compound & symmetry & case & theory & remark & result \\
\hline
the reaction SiCl3CH3* → SiCl2CH3* + Cl* on Co/Si-terminated CoSi2(110) & - & - & r2SCAN+rVV10//rev-vdW-DF2 & the same calculation in rev-vdW-DF2 missed its lab check & barrier height from the adsorbed reactant to the transition state 0.65 eV; transition-state energy referenced to the vapor-phase reactant 0.11 eV \\
rock-salt zirconium nitride & - & Rh incorporated on the Zr sublattice & DFT-r2SCAN & not checked against measurements & Ω_rel 2.5 Å³; slope of the defect formation energy versus biaxial strain in the (001) plane (tensile positive) -66 meV/%; ∂E_form/∂ε for [100] uniaxial loading with free lateral relaxation, tensile strain positive -27 meV/% \\
adsorbate-free α-Al₂O₃(0001) & - & band of the Hf-O stretch of O bonded to Al and Hf (mixed with the antisymmetric Al-O stretch of O bonded to three Al and Hf; Al-O stretch of O bonded to three Al and Hf; one mode per cell) at the reacting site after the step HfCl3* → HfCl2* + Cl* (earlier: HfCl4 dissociates at its bond to Cl), slab model with a cell area of 1.4 nm² & DFT-PBEsol & other bonds also changed, which the equation doesn't show; the product may have lower forms & mean length of the bonds involved in the stretch 1.919 Å \\
pristine tungsten (110) substrate & - & Cl atom (in AlCl2; bonded to Al, and to W of the surface) of the adsorbed product of the step AlCl3 → AlCl2* + Cl*, adsorbed at an areal density of 0.88/nm² & PBEsol ΔSCF on r2SCAN+rVV10 geometries & its lab check passed, but had no case like this; the product may have lower forms & Cl 2p3/2 core-level binding energy (CLBE, Fermi-level reference, aligned to one measured peak) 198.62 eV \\
layered hexagonal (held flat) BeO with Mg on 50% of the cation sites & - & stress-free, one quasi-random Be24Mg24O48 cell & r2SCAN+rVV10 & not checked against measurements & energy relative to the wurtzite phase 153.7 meV per formula unit \\
NO adsorbed on hydroxylated monoclinic HfO2(001), with 7.6 bridging OH per nm² & - & coverage 0.95 per nm², intact & rev-vdW-DF2//r2SCAN+rVV10 & not checked against measurements & adsorption energy (negative if bound) -0.45 eV \\
the aqueous cleavage of the Si-O bond of Si(OSiH3)2(OH)-OH (a cluster model of SiO2) by HO2⁻ (keeping its O-O bond) & - & 3 further explicit waters, etchant at 1 mol/L, associative path & ωB97M-V/C-PCM//B3LYP-D4 & this method missed its lab check & relative Gibbs energy of the pre-reactive complex (25 °C, separated reactants as zero) -22.1 kJ/mol; relative Gibbs energy of TS1 (Si-O formation, 25 °C, separated reactants taken as zero) 21.9 kJ/mol; relative Gibbs energy of intermediate 1 (adduct, 25 °C, separated reactants = 0) -2.5 kJ/mol; free energy of intermediate 2 (an adduct) with respect to the isolated reactants at 25 °C 42.8 kJ/mol; G(TS3, Si-O breaking) − ΣG(isolated reactants) at 25 °C 47.0 kJ/mol; product-complex free energy at 25 °C, referenced to the free reactants -6.8 kJ/mol \\
a-GaZnO (Ga:Zn = 1:5) & - & O atom (of those within 4 Å) whose 1s level changes most at an O vacancy (charge +2) & LAK with a full core hole on r2SCAN geometries & such values missed their lab check; a learned potential made the glass; some sites include a lasting rearrangement of the glass & O K-edge absorption centroid shift relative to the same atom without the defect, averaged over 29 sites 0.01 eV; O K-edge absorption centroid shift relative to the same atom without the defect, minimum over 29 sites -0.30 eV; shift in the centre of gravity of the O K-edge absorption with respect to the same atom in the absence of the defect, maximum across 29 sites 0.47 eV; 1σ scatter of the O K-edge XAS center-of-gravity shift over 29 sites 0.20 eV; average shift in the center of gravity of the O K-edge absorption relative to the same atom without the defect (5 sites with 1 Ga and 2 Zn nearest neighbors) 0.11 eV; average shift in the center of gravity of the O K-edge absorption relative to the same atom without the defect (12 sites with 1 Ga and 3 Zn nearest neighbors) 0.01 eV \\
gallium nitride (GaN) & - & complex formed by a N self-interstitial and B incorporated on the Ga sublattice, charge 0, Cs symmetry, local vibrational mode: the 8th highest of 10, in a phonon gap & DFT-r2SCAN & its lab check passed, but had no case like this & harmonic ¹⁴N → ¹⁵N isotope shift for the defect N atom -0.5 1/cm; ¹¹B→¹⁰B isotope shift of the harmonic frequency for the defect's B atom 2.7 1/cm; ¹⁴N → ¹⁵N isotope shift of the harmonic frequency for an N atom 1.36 Å from the defect N atom -7.1 1/cm \\
the gas-phase abstraction Ti(CH3CH(CH3)O)4 + H → Ti(CH3CH(CH2)O)(CH3CH(CH3)O)3 + H2 & - & - & PW6B95-D3(BJ)//ωB97X-D3(BJ) & the same calculation in ωB97M-V missed its lab check on activation energies & H(TS) − H(separated reactants) at 298 K on the doublet (S = 1/2) surface 30.1 kJ/mol \\
the gas-phase ligand exchange Rh(CH2CHCH2)(CO)2 + SiCl(CH3)3 → RhCl(CO)2 + Si(CH2CHCH2)(CH3)3 & - & - & PW6B95-D3(BJ)//ωB97X-D3(BJ) & not checked against measurements & ΔH_TS (298 K, singlet, step 2 of 2, vs. separated reactants) 111.4 kJ/mol \\
gallium-doped tetragonal ZrO₂ (space group P42/nmc) with Ga on 6.25% of its cation sites and compensating vacancies on 1.56% of its O sites & - & epitaxially strained to the (111) plane of the polar phase at +2% biaxial strain, in its own lowest-energy orientation, single Zr₃₀Ga₂O₆₃ SQS & HSE06 on r2SCAN+rVV10 geometries & not checked against measurements; the tetragonal cell is distorted, and is tetragonal only on average & energy of the highest filled state with respect to the polar Pca2_1 film's, with the anions as the alignment reference -0.13 eV; conduction band edge relative to that of the polar Pca21 film, with levels aligned at the anions 0.25 eV \\
tetragonal tungsten disilicide (WSi₂) & No. 139 & vacancy-mediated Bi diffusion, occupying the Si lattice site, associated with a missing Si atom & PBEsol on r2SCAN geometries & the same calculation in r2SCAN missed its lab check; may not be converged with the cell's size & extrinsic diffusion activation energy (fixed vacancy concentration) -0.09 eV \\
W diffusion along the Σ5 (001) twist grain boundary in fcc Rh & - & - & DFT-PBEsol & the same calculation in r2SCAN missed its lab check & vacancy-mediated migration barrier of substitutional W on Rh sites along [310], as an W–vacancy pair 1.01 eV; vacancy-mediated migration barrier of substitutional W on Rh sites along [-130], as an W–vacancy pair 0.98 eV; W interstitial(cy) migration barrier along [310] 1.11 eV; W interstitial(cy) migration barrier along [-130] 1.13 eV \\
Si₂Cl₆* → 2 SiCl₃* on Si-terminated NiSi₂(111) with 15.6 nm⁻² of preadsorbed Si & - & periodic surface cell of 1.15 square nanometres & r2SCAN+rVV10//rev-vdW-DF2 & the same calculation in rev-vdW-DF2 missed its lab check on clean surfaces' barriers; a lower path, on which other bonds change too, may exist; only an estimate, as no saddle converged; further bonds break past the saddle & barrier height from the adsorbed reactant to the transition state 2.73 eV; transition-state energy referenced to the vapor-phase reactant 2.27 eV \\
the aqueous oxidation of the Si-Ge bond of Si(OH)3-GeH3 (a cluster model of SiGe) by H2O2 with HF & - & 3 further explicit waters, etchant at 1 mol/L, its parts already together, multistep oxidation & LC-ωPBE-D3(BJ)/SMD//B3LYP-D4 & this method missed its lab check; ωB97M-V's barriers for Ge and SiGe are far above those from measured etch rates & free energy of activation ΔG_act (25 °C, max. rise from reactants or any prior minimum) 115.0 kJ/mol; common logarithm of the transition-state theory (TST) rate per bond per second with 1 molar pre-associated etchant at 25 °C -7.4 \\
single adatom of Co on Cu(111) with one quarter of its top-layer sites taken by Zn & - & - & DFT-PBEsol & not checked against measurements; the added element's arrangement is assumed & adatom migration barrier for hopping in the most favorable direction 0.186 eV \\
gallium phosphide (GaP) & - & complex formed by O incorporated on the P sublattice and N incorporated on the P sublattice, charge -1, atom: Ga with 1 O at 2.02 Å, 2 P at 2.43 to 2.46 Å and 1 Ga at 2.62 Å, 2.0 Å from the defect & DFT-r2SCAN & - & ground-state q_Bader(Ga) 0.85 e; Bader charge difference Δq of Ga (defective minus pristine crystal) 0.05 e \\
a-GaZnO (Ga:Zn = 2:1) & - & hydroxyl's O at interstitial H (charge +1) & r2SCAN with a full core hole & such values missed their lab check; a learned potential made the glass; some sites include a lasting rearrangement of the glass & site-averaged O K-edge XANES onset energy (32 sites, 0.25 Mb cross-section criterion, 1 eV broadening, energy scale aligned with the measured ZnO peak) 533.97 eV; 32-site minimum of the O K-shell photoabsorption threshold E_th (0.25 Mb crossing, 1 eV smearing, calibrated to the experimental ZnO peak position) 533.21 eV; maximum O K-edge absorption onset over 32 sites (cross-section threshold 0.25 Mb, 1 eV broadening, calibrated to the measured ZnO peak) 534.69 eV; spread (1 s.d.) of the X-ray absorption onset at the oxygen K edge among 32 sites 0.35 eV; mean O K-edge NEXAFS onset of the 12 sites having 2 Ga as bonded neighbours (threshold of 0.25 Mb, spectra broadened by 1 eV and calibrated to the experimental peak of ZnO) 534.04 eV; mean O K-edge absorption threshold energy over the 10 sites coordinated to 1 Ga and 1 Zn (defined at 0.25 Mb, 1 eV broadening, energy axis calibrated on the measured ZnO peak) 533.82 eV \\
HBr-mediated Zn–Se bond scission in the ZnSe model cluster Zn(OH)(H₂O)₂-SeH in water & - & 3 more waters included explicitly, 1 mol dm⁻³ etchant with its components already associated, metal first takes up the new ligand & LC-ωPBE-D3(BJ)/SMD//B3LYP-D4 & this method missed its lab check; includes the metal's uptake of water; the metal may hold too few waters & relative Gibbs energy of the pre-reactive complex (25 °C, separated reactants as zero) -54.2 kJ/mol; relative Gibbs energy of TS1 (Zn-Br formation, 25 °C, separated reactants taken as zero) -39.9 kJ/mol; Gibbs free energy of the intermediate (bond intact, new non-water ligand on the metal) relative to the separated reactants at 25 °C -74.6 kJ/mol; Gibbs free energy of TS2 (Zn–Se bond cleavage) relative to the separated reactants at 25 °C -18.0 kJ/mol; product-complex free energy at 25 °C, referenced to the free reactants -27.1 kJ/mol \\
F/AlN(0001) at θ = 0.75 F per surface Al & - & surface Al atom (bonded to 3 N, and to Cl of the adsorbate; 1.8 Å below the adsorbate-free surface's top heavy atom; one of 2 alike) beside intact adsorbed SiH2Cl2, adsorbed at an areal density of 1.00/nm² & r2SCAN on r2SCAN+rVV10 geometries & the slab has an unscreened polarization field; at best metastable, as a reacted form is lower; a bond of the surface opens & Bader atomic charge q(Al) in the electronic ground state 2.39 e; Bader charge on core-ionised Al, counting the hole's positive charge 2.62 e \\
OH adsorbed on hydroxylated tetragonal SrTiO3(001), SrO-ended, with 3.3 OH that bridge two Sr and 3.3 lattice OH per nm² & - & adsorbed without dissociation, 0.83/nm² & r2SCAN+rVV10 & not checked against measurements; the real surface's reconstruction is left out; the surface is metastable, as it has a lower form & adsorption energy (negative if bound) -1.52 eV \\
Zr₂Al₂O₇ in the amorphous state & - & reaction Zr-O + H2 → Zr-H + H-O of one molecule with one Zr-O bond, breaking one 2 Å bond picked to give a low-energy product, where the target Zr has 6 bonds to O and the outgoing O has 3 to Zr, the breaking one meeting the others at 103° and 126° & r2SCAN on r2SCAN+rVV10 geometries & not checked against measurements; a learned potential made the glass; other bonds change too; the search is unsure in glasses with a metal & pre-reaction complex (PRC) formation energy from the free gas molecule and the empty glass host 0.75 eV \\
triclinic Ge₄Se₃S & No. 2 & Na interstitial, ordered phase of the alloy & r2SCAN+rVV10 & this charge state isn't settled & net atomic charge of Na from Bader analysis, defect charge state -1 0.82 e \\